First-principles data

Task: estimate the r²SCAN result for a neutral As vacancy (8-fold site) in CsZn4As3 (space group P4/mmm) (32-atom cell, from the pure elements).
Answer: ΔEf 1.89 eV

Task: estimate the HISS result for intermetallic IrCuAl6 (space group P4/mmm).
Answer: density of states within about 0.4 eV of the Fermi energy 0.322 states/eV per atom

Task: estimate the r²SCAN result for In2Li2STe3 (space group C2).
Answer: length of lattice vector a 13.63 Å, length of lattice vector b 6.373 Å and lattice parameter c 6.237 Å

Task: estimate the r²SCAN result for the neutral Pd vacancy (V_Pd) (11-fold site) in manganese palladium arsenide MnPd5As (space group P4/mmm) (28-atom simulation cell, with respect to the elemental phases).
Answer: ΔEf 1.40 eV